Simulation summary

MgO (magnesium oxide), substitutional gallium impurity at the magnesium site complexed with the hydrogen interstitial, charge +1, spin 1/2, about C4v symmetry, nucleus: Mg with 6 O at 2.04 to 2.20 Å and 1 H at 2.28 Å, 2.28 Å from the atom with the most spin, mean of 4 alike by DD-PBE0 on HSE06 geometries (remark: this charge is never the stable one; the isotropic part lacks core polarization) => ²⁵Mg isotropic hyperfine coupling constant 0.59 MHz, anisotropic ²⁵Mg hyperfine coupling constant b (A∥ = a + 2b) -0.15 MHz